| Compound | Space group | Theory | Result |
|---|---|---|---|
| (110) orthorhombic Au<sub>3</sub>Os<sub>5</sub>Ta<sub>24</sub> surface | C222 | r²SCAN | surface energy γ 3.11 J m-2 |
| Pa2CrSi2 | C2/m | r²SCAN | largest atom-resolved magnetic moment 2.71 μ_B; J<sub>s</sub> 0.00 T; spin polarization ratio at the Fermi energy (absolute value) 0.00 %; lowest energy among non-FM spin configurations, referenced to FM -155 meV per magnetic atom |
| (001) triclinic Mg<sub>6</sub>La<sub>3</sub>Sb<sub>7</sub>O<sub>28</sub> surface | P-1 | r²SCAN | surface energy γ 1.24 J m-2 |
| hexagonal Nb<sub>2</sub>CrN<sub>3</sub> | P-62m | r²SCAN | shear elastic modulus 153 GPa; tensile modulus 388 GPa |